DFT results

[DFT (r2SCAN)] Mg3Ga4Ge2 [P-62m, No. 189]: electrons per atom (filled shells, Ge 4p) = 3.5, band centre from the Fermi level (filled shells, Ge 4p) = -3.37 eV
[r2SCAN+U] RbCrReO6 [C2, No. 5]: nearest neighbours (Re–O) = 1.82 Å, nearest neighbours (Cr–O) = 1.85 Å, nearest neighbours (Rb–O) = 2.88 Å
[DFT (r2SCAN)] SrNiZn3 [Cmcm]: states at the Fermi level per eV per atom of its element (Sr 4d) = 0.79, states at the Fermi level per eV per atom of its element (Ni 3d) = 0.50, states at the Fermi level per eV per atom of its element (Zn 3d) = 0.009
[r2SCAN+rVV10] MgHg2S3 [Imm2]: elastic constant (C44) = 23.2 GPa, elastic constant (C55) = 23.1 GPa, elastic constant (C66) = 8.5 GPa
[r2SCAN+U] Cs2UOBr5 [I4mm, No. 107]: electrons per atom (filled shells, Cs 5p) = 6.0, band centre from the valence band top (filled shells, Cs 5p) = -7.01 eV, electrons per atom (filled shells, U 6d) = 1.9, band centre from the valence band top (filled shells, U 6d) = -2.65 eV, electrons per atom (filled shells, U 5f) = 2.7, band centre from the valence band top (filled shells, U 5f) = -0.98 eV
[r2SCAN+rVV10 shifted to the HSE06 gap] C10H7N3O5Zn [Cc, No. 9]: refractive index at 589 nm (along b) = 1.60, refractive index at 589 nm (at 27° from a) = 1.92, refractive index at 589 nm (at 54° from c) = 1.99
[r2SCAN+U] Sr8Mg3FeMo4O24 [C2/m, No. 12]: electron mass (along b) = 1.1 m_e, electron mass (along c) = 1.3 m_e, electron mass (normal to the bc plane) = 5.8 m_e
[r2SCAN+U] AgPuSnCl6 [P-31c]: energy above hull = 41 meV/atom, density = 4.37 g/cm³
[DFT (r2SCAN)] Hf7SiO16 [P-1, No. 2]: electron density of states mass = 5.2 m_e, effective density of conduction states at 300 K = 3e+20 per cm³, distance to the next conduction band = 0.03 eV, hole mass = 4.5 m_e, hole density of states mass = 7.4 m_e, effective density of valence states at 300 K = 5e+20 per cm³
[hybrid DFT (HSE06)] UCl3F [C2/m, No. 12]: calculated band gap = 3.09 eV
[r2SCAN+SOC] VAu2 [Immm]: magnetic anisotropy constant = 3.47 MJ/m³, magnetic anisotropy energy = 1.1 meV per magnetic atom
[DFT (r2SCAN)] NaGdCu6O8 [Pm-3]: net magnetic moment = 0.00 μB/atom
[hybrid DFT (HSE06)] Bi3SeS3 [P2_1/m, No. 11]: calculated band gap = 0.00 eV
[r2SCAN+rVV10] C16H14CdN4O2Se2 [P21/c]: field gradient Vzz (Se) = 56.1 ×10²¹ V/m², field gradient's asymmetry (Se) = 0.23
[DFT (r2SCAN)] CeRuIn5 [P4/mmm]: net magnetic moment = 0.00 μB/atom
[DFT (r2SCAN)] Cr5P4 [I4/m, No. 87]: shear modulus = 69.4 GPa, Young's modulus = 153 GPa, Poisson ratio = 0.11, density = 4.87 g/cm³, hydrostatic bulk modulus = 65.0 GPa, universal anisotropy index = 0.47
[DFT (r2SCAN)] Ti4Mn5Al [P4/mmm, No. 123]: nearest neighbours (Ti–Mn) = 2.60 Å, nearest neighbours (Mn–Al) = 2.62 Å
[hybrid DFT (HSE06)] SrRuO3 [P6_3mc, No. 186]: calculated band gap = 1.30 eV; vs expt.: SrRuO3 (Pnma): band gap = 0 eV (a metal, no gap)
[DFT (r2SCAN)] Ni3AuZn2 [P4/mmm]: bulk modulus = 176 GPa
[r2SCAN+rVV10] C6H18Cl2MnN18O4 [P3]: site moments (Mn) = 4.14 μB
[r2SCAN+U] PbCoPtO6 [P-31c, No. 163]: states at Fermi level with spin-orbit coupling = 0.53 per eV per atom
[r2SCAN+rVV10] Cs4InSbCl12 [P4/mmm, No. 123]: mean electron effective mass = 1.40 m_e
[DFT (r2SCAN)] Sr4Ir2In3 [C2/m, No. 12]: resistivity times mean free path along worst axis = 41.5 ×10⁻¹⁶ Ω m²
[DFT (r2SCAN)] BaAu2Si [I-42d, No. 122]: nearest neighbours (Au–Si) = 2.43 Å, nearest neighbours (Ba–Au) = 3.38 Å